r2SCAN+U predicts that a (11-1) slab of ureyite (NaCrSi2O6) (outermost layer NaO, subsurface SiO) has a sphere-integrated magnetic moment of the topmost chromium atoms of 2.39 μB.
r2SCAN+rVV10 with HSE06 band edges predicts that Li_{Zn} in Ag1 In1 Te4 Zn2 (I-42m) has a (0/-) charge transition level above the VBM of 0.05 eV and a (0/-) charge transition level below the CBM of 1.48 eV.
DD-RSH-CAM predicts that In_{Cd} in ordered Hg0.25Cd0.75Te (I-42m) (site 2b at 0 0 0.5) has a (+/0) charge transition level above the VBM of 1.47 eV and a (+/0) charge transition level below the CBM of 0.00 eV.
HSE06 predicts that a Co1 F1 S1(001) slab (P2/m) (outermost layer half a plane of F, subsurface half a plane of Co, half a plane of F and S, from the bulk band edges) has a conduction band minimum below the vacuum level of 4.35 eV.